Compound & Space group & Case & Functional & Remark & Result \\
\hline
the aqueous cleavage of the Si-H bond of Si(OSiH3)(SiH3)2-H (a cluster model of silicon's native oxide) by OH⁻ with N(CH3)4⁺ & - & 3 further explicit waters, etchant at 1 mol/L, its parts already together, associative path & B3LYP-D4/C-PCM & this method missed its lab check; rough, as its top isn't a saddle & Gibbs free energy rise ΔG (25 °C, between the two barrier-defining points of ωB97M-V) 35.0 kJ mol⁻¹ \\
h-BN & - & H interstitial next to a substitutional Mg impurity at the B site (H$_\text{i}$–Mg$_\text{B}$), at the measured lattice, charge -1, spin 1/2, about Cs symmetry, nucleus: N with 3 B at 1.45 to 1.51 Å and 1 Mg at 2.25 Å, 1.51 Å from the atom with the most spin & PBEsol on HSE06 geometries & this charge is never the stable one; the sign means little, as η is near 1 & quadrupolar coupling constant C$_{Q}$ for nitrogen-14 -0.55 MHz \\
additional H atom in a-Ru$_{72}$B$_{28}$ & - & single supercell, highest TS on the easiest percolation path, d(Ru) = 1.67, 1.69, 1.75 Å, w/o ZPE & RPBE on rescaled r2SCAN geometries & the same calculation in r2SCAN missed its lab check on diffusion barriers; for H in metallic glasses such barriers are mostly above the measured ones; a learned potential made the glass & permeability activation energy E$_{Φ}$ per atom referenced to H$_{2}$(g) 0.81 eV; diffusivity activation energy (E$_{a}$) 0.53 eV \\
bare Ru(0001) & - & C atom (bonded to O and 2 C, and to Ru of the surface; one of 2 alike) of intact adsorbed 2,2,6,6-tetramethyl-3,5-heptanedione (enol), coverage 0.63 per nm² & r2SCAN on r2SCAN+rVV10 geometries & - & initial-state Bader charge of C (no core hole) 0.45 e; q$_{Bader}$(C) with the core hole (hole charge included) -0.53 e; extra electrons in the adsorbate's Bader volumes with the core hole relative to the ground state (overestimate of charge transfer) 0.90; range of initial-state C 1s core-level shifts among like atoms (max − min) 0.28 eV \\
(101) surface of α-cristobalite SiO$_{2}$ with 4.9 Q³ silanols/nm² & - & band of the O-H stretch of weakly hydrogen-bonded OH bonded to Si (one mode per cell) at the reacting site after the step O-H* + Si(nPr)(OMe)3 → O-Si(OMe)3* + C3H8, in-plane cell area of 1.6 nm² & GGA-PBEsol & not checked against measurements; the product may have lower forms & infrared intensity I$_{⊥}$ (per cell, field perpendicular to the surface plane) 5.8 km/mol \\
HfO$_{2}$ & No. 29 & H interstitial next to a substitutional Mg impurity at the Hf site (H$_\text{i}$–Mg$_\text{Hf}$), charge 0, spin 1/2, about C1 symmetry, nucleus: Hf with 7 O at 2.02 to 2.27 Å, 2.27 Å from the atom with the most spin & r2SCAN on HSE06 geometries & this charge is never the stable one; the electron may be partly the host's own; the isotropic part lacks core polarization & Hf-177 isotropic HFCC -14.8 MHz; axial part (A∥ − A$_{iso}$)/2 of the ¹⁷⁷Hf hyperfine tensor -0.49 MHz \\
antipolar orthorhombic (Pbca) Hf$_{0.75}$Zr$_{0.25}$O$_{2}$ doped with 3.12 cat.% Mg, charge-compensated by oxygen vacancies on 1.56% of the O sites & - & σ = 0, single SQS configuration, Hf$_{23}$Zr$_{8}$MgO$_{63}$ & r2SCAN+rVV10 & not checked against measurements & ΔE vs. Pca2_1 -17.6 meV per formula unit \\
GaAs & No. 216 & substitutional Sb on the As site at the Ga core of the Lomer edge dislocation, Burgers vector 1/2⟨110⟩, line along ⟨110⟩, glide plane (001), core structure: 5/7 ring, one defect per 16.0 Å of line & dielectric-dependent r2SCAN hybrid on r2SCAN geometries & the same calculation in r2SCAN missed its lab check in Si; the crystal between the cell's cores is strongly sheared & E$_{b}$ to the dislocation (q = 0, E$_{b}$ > 0 attractive) 0.77 eV \\
Pca2₁ ZrO$_{2}$ with 6.25% Lu on cation sites, compensated by vacancies on 1.56% of O sites & - & uniform switching with polar-spacer interchange, (001) film, ε$_{biax}$ = -2%, one quasirandom Zr$_{30}$Lu$_{2}$O$_{63}$ cell & r²SCAN & not checked against measurements & ΔE$_{sw}$ (switching barrier) 37.7 meV per formula unit; total energy change on polarization reversal with the dopant configuration frozen 18.9 meV per formula unit; P$_{sp}$ (half the switching charge along c) 52.9 μC/cm2 \\
Si(100)-(2×1), with one Br on each dimer atom & - & one impact of a neutral 5 eV H atom, incident along the normal, aimed at a point 0.1 Å from the highest Si atom, on a line that passes 0.77 Å from Br 2.1 Å above the top and 0.10 Å from Si at the top, slab at 0 K & r²SCAN & not checked against measurements; a longer run might end differently; one trajectory, not a mean & ΔE$_{final}$ of the relaxed H-holding slab and everything that left it, at rest, relative to the untouched slab plus free H -0.74 eV \\
Ru at a Σ = 11 (113)[1$\bar{1}$0] symmetric tilt GB in body-centred cubic Mo & - & solute concentration at the boundary of 1 atom/0.99 nm² & r²SCAN & not checked against measurements & surface binding energy of the solute relative to a substitutional site in bulk Mo, negative for binding, at the most stable site on either fracture surface -1.00 eV \\
amorphous Ga-Zn oxide (Ga:Zn = 2:1) & - & O atom (bonded to 2 Ga and 1 Zn; 3.47 Å from the defect) at interstitial H (charge -1; as a hydroxyl; nearest metals Ga at 2.4 Å, Ga at 2.4 Å, Ga at 2.6 Å, Ga at 2.9 Å and Ga at 3.0 Å) & r²SCAN & not checked against measurements; a learned potential made the glass; metals trap two of the electrons; includes a lasting rearrangement of the glass; without the cell's charged background, about 0.2 eV higher per unit of positive charge; with the core hole its sign may differ & initial-state O 1s binding energy relative to the average for oxygen in the defect-free film 0.11 eV; initial-state contribution to the O 1s binding energy shift, referenced to the same atom with no defect present 0.09 eV \\
cleavage of the Zn–S bond by HCl in water for the Zn(OH)(H$_{2}$O)$_{2}$-SH cluster model of ZnS & - & extra explicit H2O: 3, etchant: 1 mol/L, preassociated, pathway: metal binds incoming ligand first & ωB97M-V/SMD//B3LYP-D4 & this method missed its lab check; includes the metal's uptake of water; the metal may hold too few waters & electronic energy of the reactant complex relative to the isolated reactants -131.2 kJ mol⁻¹; TS1 electronic energy relative to the free reactants (Zn-Cl bond forms) -122.2 kJ mol⁻¹; electronic energy of the intermediate (bond intact, new non-water ligand on the metal) relative to separated reactants -147.8 kJ mol⁻¹; electronic energy of the zinc–sulfur bond cleavage transition state (TS2) referenced to the infinitely separated reactants -85.9 kJ mol⁻¹; electronic energy ΔE of the product complex referenced to the free reactants -99.4 kJ mol⁻¹ \\
SiMe3Cl adsorbed on bare β-Si3N4(10-10) & - & coverage 0.76 per nm², intact & RPBE-D3//r2SCAN+rVV10 & not checked against measurements; at best metastable, as a reacted form is lower in r2SCAN+rVV10 & adsorption energy E$_{ads}$ (negative = exothermic) -1.35 eV \\
ZrO$_{2}$:N,H in the polar Pca21 orthorhombic phase, 1.56% N and 1.56% H anion-site substitution & - & lowest unconstrained ferroelectric switching pathway identified for 32 f.u., Zr$_{32}$O$_{62}$NH supercell, zero external stress & GGA-PBEsol & not checked against measurements; its saddle is one of uniform reversal & ΔE$_{sw}$ (switching barrier) 37.2 meV per formula unit \\
indium gallium oxide (amorphous, 1 In per 5 Ga) & - & Ga atom (bonded to 4 O; 3.58 Å from the defect) at an O vacancy holding two H (charge 0; as two H on metals; the missing O was bonded to 1 In and 2 Ga; nearest metals Ga at 1.6 Å, Ga at 2.1 Å, In at 2.4 Å, Ga at 3.2 Å and Ga at 3.6 Å) & r²SCAN & not checked against measurements; a learned potential made the glass; with the core hole its sign may differ & initial-state Ga 1s binding energy relative to the average for gallium in the defect-free film -0.03 eV; initial-state contribution to the Ga 1s binding energy shift, referenced to the same atom with no defect present 0.01 eV \\
CH$_{3}$CH$_{2}$OH* → CH$_{2}$CH$_{2}$OH* + H* on Cp-precovered Ir(111) (1.9 Cp/nm²) & - & in-plane cell area 1.61 nm² & harmonic transition-state theory on optB88-vdW//rev-vdW-DF2 & the same calculation in rev-vdW-DF2 missed its lab check on clean surfaces' barriers; the layer has a lower arrangement that the search missed & log10 k$_{fwd}$ (s⁻¹) at 200 °C 3.0; log10 k$_{fwd}$ (s⁻¹) at 300 °C 4.5; log10 k$_{fwd}$ (s⁻¹) at 400 °C 5.6; log10 of the reverse rate constant in s⁻¹ at 300 °C, per site at unit coverages 4.4 \\
cubic Y2O3 & Ia-3 & In migration by the interstitial mechanism, path: the lowest for long-range travel, charge +3 & GGA-PBEsol & not checked against measurements & migration energy ΔE$_{m}$ 1.39 eV; ΔV$_{m}$ (> 0 if the migration barrier rises under compression) 5.8 Å3; dE_m/dε for in-plane biaxial strain, (001) plane (ε > 0 in tension, min. over orientations) -232 meV/%; maximum ∂E$_{m}$/∂ε$_{biax}$ over orientations, (001) plane, tensile strain positive 60 meV/%; lowest (signed) strain coefficient of the migration energy among orientations, under uniaxial tension along [110] -180 meV/%; maximum strain derivative of the migration barrier over orientations, uniaxial stress along [110] (tensile strain positive) 68 meV/% \\
cubic BAs & F-43m & Zn on B's site, in its lowest form at each charge & HSE & not checked against measurements & minimum principal component of the elastic dipole tensor for q = 0 (positive = expansive) 7.9 eV; P$_{2}$ (q = 0), elastic dipole tensor eigenvalue with P$_{1}$ ≤ P$_{2}$ ≤ P$_{3}$ (positive for expansion) 16.0 eV; P$_{1}$ in the 0 charge state (elastic dipole principal values ordered P$_{1}$ ≥ P$_{2}$ ≥ P$_{3}$, positive for dilatation of the crystal) 16.0 eV \\
gas-phase ligand-exchange reaction Ti(CH$_{3}$)Cl$_{3}$ + SiH$_{2}$Cl$_{2}$ → TiHCl$_{3}$ + SiHCl$_{2}$CH$_{3}$ & - & - & ωB97X-D3(BJ) & - & r(Ti–H) for the bond formed in the first product 1.65 Å; Mayer bond order of the new Ti-H bond in the first product 0.97; Hirshfeld atomic charge of titanium in product 1 0.44 e; r(Si–C) for the bond formed in the second product 1.85 Å; Mayer bond order of the second product's new silicon–carbon bond 1.15; charge on the silicon centre in the second product by Hirshfeld partitioning 0.36 e \\
monoclinic ZrO$_{2}$ & No. 14 & substitutional Sr impurity at the Zr site next to a substitutional Ge impurity at the Zr site (Sr$_\text{Zr}$–Ge$_\text{Zr}$), charge -1, spin 1/2, about C1 symmetry, nucleus: O with 1 Ge at 1.85 Å, 1 O at 2.12 Å, 1 Zr at 2.17 Å and 1 Sr at 2.54 Å, 2.12 Å from the atom with the most spin & r2SCAN on HSE06 geometries & this charge is never the stable one; in a test radical the isotropic part was over 25% off the all-electron value & ¹⁷O hyperfine coupling (A$_{xx}$ + A$_{yy}$ + A$_{zz}$)/3 -86.7 MHz; electron–nuclear dipolar coupling constant T for ¹⁷O (A∥ = A$_{iso}$ + 2T) -74.9 MHz \\
elementary step CNH$_{2}$* → NH$_{2}$* + C* on CoSi$_{2}$(110) with mixed Co/Si termination & - & - & RPBE//rev-vdW-DF2 & - & reaction barrier measured from the adsorbed reactant 1.58 eV \\
a-InGaZnO (In:Ga:Zn = 1:1:2) & - & O atom (bonded to 1 In, 1 Ga and 1 Zn; 3.22 Å from the defect) at an O vacancy (charge +2; the missing O was bonded to 1 Ga and 3 Zn; nearest metals Zn at 2.2 Å, Zn at 2.3 Å, Zn at 2.3 Å, Ga at 2.7 Å and Zn at 3.2 Å) & r²SCAN & such values missed their lab check; a learned potential made the glass & oxygen-17 quadrupolar coupling C_Q 3.62 MHz; electric field gradient asymmetry parameter 0.60 \\
Ti$_{5}$Si$_{3}$ & No. 193 & Be interstitial (Be$_\text{i}$) & optB86b-vdW on r2SCAN geometries & not checked against measurements & E$_{sol}$(Be) vs. bulk Be 0.69 eV \\